- hydroxyl-terminated α-Al2O3(0001), 15.3 bridging OH per nm², reaction O-H* + AlBr3 → O-AlBr2* + HBr (first ligand exchange), surface supercell of 1.37 nm²: r2SCAN+rVV10 product-state bond length of the newly formed Al–O bond 1.77 Å